monoclinic Ti6AsPO [Cm] by LDA (remark: doubtful: it includes the strain energy of another functional's geometry) -> E_f -1.4 eV per atom
monoclinic FePd3Pt [Cm] by MACE-MPA-0 (machine-learned potential) -> E_f -0.1 eV per atom
orthorhombic MnPd4Zn3 [Pmmm] by PBEsol -> E_f -0.5 eV per atom
trigonal Co5RuNi6Cu3 [P31m] by r2SCAN (remark: doubtful: it includes the strain energy of another functional's geometry) -> E_f 0.0 eV per atom
Mg2Zr2PdPt3 [Imm2] by SevenNet-l3i5 (machine-learned potential) -> E_f -0.9 eV per atom
monoclinic Ni3AlAg2Cu9 [Cm] by PET-OMat-S (machine-learned potential) -> E_f 0.0 eV per atom
monoclinic InAlGaP3 [Cm] by r2SCAN -> E_f -0.3 eV per atom
Rb4KH5 [R-3m] by LDA (remark: doubtful: it includes the strain energy of another functional's geometry) -> E_f -0.3 eV per atom
orthorhombic TaMo5Ir6 [Pmm2] by MACE-MPA-0 (machine-learned potential) -> E_f -0.3 eV per atom
Co2PtPdSi2 [P4mm] by LDA (remark: doubtful: it includes the strain energy of another functional's geometry) -> E_f -0.6 eV per atom
monoclinic HgZn3Se3Te [Pm] by LDA -> E_f -0.4 eV per atom
tetragonal BaY2Ag3 [P4/mmm] by LDA (remark: doubtful: it includes the strain energy of another functional's geometry) -> E_f -0.3 eV per atom
rhombohedral CoIr7Ge8 [R3] by PBEsol -> E_f -0.2 eV per atom
Sr4CaCdAl14 [I-42m] by PBEsol -> E_f -0.2 eV per atom
monoclinic Lu3In3Te5Se [Cm] by r2SCAN -> E_f -1.1 eV per atom
monoclinic PtCuAl4 [C2/m] by r2SCAN+SOC (remark: doubtful: it includes the strain energy of another functional's geometry) -> E_f -0.6 eV per atom
cubic VCr3Ru4 [Im-3m] by PBEsol -> E_f 0.1 eV per atom
hexagonal ZrPtZn [P-62m] by PBEsol -> E_f -0.8 eV per atom
Ba2ThCu2S5 [C2/m] by PBEsol -> E_f -1.6 eV per atom
tetragonal Sc3VRu4 [P4/mmm] by GAM (remark: doubtful: it includes the strain energy of another functional's geometry) -> E_f -0.4 eV per atom
cubic Nb4Mn4Ni4AlGa3 [P-43m] by PET-OMat-S (machine-learned potential) -> E_f -0.2 eV per atom
hexagonal TiPdSi [P-62m] by PET-MAD-S 1.6 (machine-learned potential) -> E_f -0.8 eV per atom
hexagonal CaPt2 [P6_3/mmc] by r2SCAN+SOC (remark: doubtful: it includes the strain energy of another functional's geometry) -> E_f -0.9 eV per atom
BaSrAs4F16 [C2/m] by SevenNet-l3i5+D3(BJ) (machine-learned potential) -> E_f -2.6 eV per atom